Computed values

Task: estimate the PBEsol result for ordered Cd0.25Zn0.75S (space group #121).
Answer: elastic stiffness constant C33 96.07 GPa, elastic stiffness constant C44 40.50 GPa, VRH Poisson's ratio 0.327, speed of sound (longitudinal, polycrystalline) 5.040 km s⁻¹, polycrystalline shear wave velocity 2.553 km s⁻¹ and θD^el 311.4 K